First-principles data

tetragonal PtTiCa2O6 [I4/m, tetragonal] by DFT (LDA) → ΔHf -2.72 eV atom⁻¹
tetragonal AlZn2LiO4 [I-42m, tetragonal] by optB88-vdW → ΔHf -2.31 eV atom⁻¹